First-principles data

Compound	Case	Functional	Remark	Result
amorphous InGaZnO4 with a low mass density of 5.53 g cm⁻³	O atom (bonded to 2 Ga and 1 Zn; 2.67 Å from the defect) at an O vacancy (charge +2; the missing O was bonded to 2 In and 1 Zn; nearest metals Zn at 2.8 Å, In at 2.9 Å, Zn at 3.2 Å, In at 3.3 Å and Ga at 3.6 Å)	HSE06 on r2SCAN geometries	such values missed their lab check; a learned potential made the glass	electric quadrupole coupling constant C_Q of the O-17 nucleus 5.03 MHz
a-SiO2 with a surface OH coverage of 4.1 per nm²	reaction [C2F3O2]* + Ru(tmm)(CO)3 → [C2F3O2]Ru(tmm)(CO)2* + CO (Ru(tmm)(CO)3 = tricarbonyl(trimethylenemethane)ruthenium) at a full inhibitor layer of CF3COOH (bound by CF3COOH + OH* → C2O2F3* + H2O; 3.4 per nm²), surface cell area 1.45 nm², p = 10 Pa	transition-state theory on ωB97M-V//r2SCAN+rVV10	not checked against measurements; an unconfirmed saddle; one patch of a glass that a learned potential made; the slab has a lower form; with estimated vibrations	Arrhenius parameter Ea for the rate constant from the adsorbed state at 250 °C 1.73 eV; log10 of the surface reaction rate constant relative to the adsorbed state, k in s⁻¹, T = 250 °C -4.8; log10 of the backward rate constant (s⁻¹) at 250 °C 7.1; log10 of the reactive sticking probability at 250 °C -17.4